First-principles data

## Al2Se3, (110) film, approx. thickness 7 Å, Te instead of the outermost Se
mBEEF results
computed electronic band gap: 2.54 eV

## (100) IrPt3 surface in No. 129, 8.2-Å-thick slab
MS-PBEl results
computed electronic band gap: 0.00 eV